Computed values

According to HSE06, GaAlSTeSe (space group P1) (ordering with P1 symmetry, 71% of pairs unlike) has a volume per atom of 26.9 Å³/atom. According to r²SCAN, FeCo4Ga5 (space group P4/mmm) (remark: doubtful) has a volume per atom of 11.9 Å³/atom. At the r²SCAN level, Cs2MnF2Cl4 (space group I4/mmm) shows a volume per atom of 27.6 Å³/atom. At the r²SCAN level, In3Al2Sb3As2 (space group Cm) (at 1 GPa) shows a volume per atom of 29.3 Å³/atom.